Simulation summary

When a neutral B-on-As antisite (site 4 of 5) in Ga3B2As5 (Cm) (30-atom cell, from the pure elements) is calculated with GGA-PBEsol, the formation energy is 3.10 eV.
When a (1 0 0) slab of GaPO$_4$ (gallium orthophosphate) (I-4) (9.9 Å thick film) is calculated with WC, the ionization potential is 8.47 eV.